Calculations on GaP (F-43m, #216) (under [100] uniaxial tensile stress) with DFT-r2SCAN yield a d_min(Ga–P) at peak stress (neighbor pairs of the unstrained lattice) of 2.57 Å and a d_max(Ga–P) at peak stress over pairs that are neighbors at zero strain of 2.57 Å.